shorted metal/AlN/metal structure ((0001)-oriented wurtzite film, Zr(0001) electrodes), 8 cation planes thick, hcp Zr strained to fit the film, single domain, at the interface that the polarization points toward; r2SCAN+rVV10 (remark: not checked against measurements; an electrode reconstructed; an interface reacted); areal density of contacts between aluminum in the film and zirconium in the electrode 36.0 per nm²; shortest Al(film)–Zr(electrode) distance 3.04 Å; average contact length d_avg from aluminum in the film to zirconium in the electrode 3.04 Å
a shorted capacitor of wurtzite Al0.75Sc0.25N (0001) between N-ended ZrN(111) electrodes, 8 cation planes thick, ordered alloy with zigzag chains of the rarer cation, rock-salt ZrN strained to fit the film, single domain, at the interface that the polarization points away from; r2SCAN+rVV10 (remark: not checked against measurements; an electrode reconstructed; an interface reacted; the film reconstructed here); areal density of contacts between aluminum in the film and zirconium in the electrode 16.7 per nm²; shortest Al(film)–Zr(electrode) distance 2.82 Å; average contact length d_avg from aluminum in the film to zirconium in the electrode 3.12 Å; areal density of contacts between scandium in the film and zirconium in the electrode 25.1 per nm²; shortest Sc(film)–Zr(electrode) distance 3.71 Å; average contact length d_avg from scandium in the film to zirconium in the electrode 3.88 Å